Computed values

According to r2SCAN+rVV10, perovskite-phase GdAlO₃ (stress-free, space group Pnma) (remark: not checked against measurements) has an average distance from Gd to its bonded neighbors of 2.412 angstrom, a shortest Gd–X bond (X = any bonded atom) of 2.281 angstrom, an effective CN of Gd atoms of 7.8, a maximum displacement of gadolinium atoms from their ideal sites of 0.23 angstrom, an average distance from Al to its bonded neighbors of 1.898 angstrom and a shortest Al–X bond (X = any bonded atom) of 1.894 angstrom.

According to r2SCAN+rVV10, perovskite GdScO3 ((001) film at +3% biaxial strain, space group Cc) (remark: not checked against measurements) has an average distance from Gd to its bonded neighbors of 2.331 angstrom, a shortest Gd–X bond (X = any bonded atom) of 2.263 angstrom, an effective CN of Gd atoms of 5.8, a maximum displacement of gadolinium atoms from their ideal sites of 0.61 angstrom, an average distance from Sc to its bonded neighbors of 2.116 angstrom and a shortest Sc–X bond (X = any bonded atom) of 2.056 angstrom.